First-principles data

formula, functional, remark, thermochemical threshold energy at 0 K [eV]
gas-phase dissociative electron attachment e⁻ + Ta(NMe2) → Ta + NMe2⁻, CCSD(T)//ωB97X-D3(BJ), not checked against measurements; an atom's spin-orbit lowering may be too small, 3.05